At the DFT-r2SCAN level, the strontium rhodium phosphide Sr$_2$Rh$_2$P in C2/c, #15 shows an average interband contribution to Im(ε) in the 800–2500 nm range of 26.
At the DFT-r2SCAN level, the lanthanum ruthenium aluminum boride LaRu$_2$Al$_2$B in P4/mmm, #123 shows an Im ε$_{inter}$ at ħω = 0.5 eV of 46, an Im ε$_{inter}$ at ħω = 0.75 eV of 37, an Im ε$_{inter}$ at ħω = 1 eV of 28, an Im ε$_{inter}$ at ħω = 1.25 eV of 18, an Im ε$_{inter}$ at ħω = 1.5 eV of 14 and an Im ε$_{inter}$ at ħω = 2 eV of 14.
According to DFT-r2SCAN, intermetallic Sc$_8$RuIr$_2$ in C2/m, #12 has a d$_{NN}$(Sc–Ir) of 2.61 Å and a d$_{NN}$(Sc–Ru) of 2.73 Å.
According to DFT-r2SCAN, NdRh₃C in Pm3̄m, no. 221 has a reflectance at a wavelength of 450 nm of 52 %, a reflectance at a wavelength of 550 nm of 54 %, a reflectance at a wavelength of 633 nm of 49 % and a reflectance at a wavelength of 650 nm of 49 %.